First-principles data

- Pd-Cu-In compound Pd3CuIn4 [Im-3m, #229]: r²SCAN modulus of elasticity in shear 33 GPa, modulus of elasticity in tension 92 GPa
- Ge9Si [R3m]: r²SCAN formation enthalpy 0.00 eV/atom
- KSi3As3 [Cmc21, #36]: DD-r2SCANH with spin-orbit coupling calculated band gap 1.89 eV
- NbV3O8 [Cm]: r2SCAN+U density 4.25 g/cc, energy above the convex hull of competing phases 30 meV/atom
- CrTiTaO6 [P42nm]: r2SCAN+DMFT at 600 K with no U on the anions photon energy at which an insulator's DMFT absorption coefficient reaches 5 μm⁻¹ 2.7 eV, DMFT solar absorptance of an insulating film 200 nm thick 16 %, optical absorption coefficient α at λ = 633 nm (DMFT) 0.2 per μm, R(633 nm) from DMFT 18 %, PM-state gap in the DMFT optical-response calculation 1.9 eV
- 1T-SiTe2 [P-3m1]: r2SCAN, for the best-conducting or the mean polarisation (remark: above a zero of ε1 at 1.17 eV that is too damped to count) lowest plasmon energy (best-conducting or mean polarization) 17.66 eV
- Na9CoSi6O18 [R-3, #148]: HSE06 calculated band gap 4.83 eV
- CaAl2C2 [P-3m1]: r²SCAN calculated minimum direct band gap 2.22 eV
- LiSnS (lithium tin sulfide) [C2/m, #12], (100) surface: r²SCAN E_vac − E_VBM 3.92 eV
- Sc-Ga compound ScGa2 [Imma, #74], (112) surface: r²SCAN surface formation energy 1.08 J/m^2
- TiNbB4 [P6/mmm]: phonons alone in r2SCAN, at 300 K electron λ_mfp (300 K, r2SCAN) 14.9 nm
- K2Co2(SO4)3 [P21, #4]: r2SCAN+U (remark: the magnetic order is undecided) maximum magnetic moment on an individual atom 2.66 Bohr magnetons, net magnetization 0.00 T, FM stabilisation energy against the most favourable competing order -2 meV per magnetic atom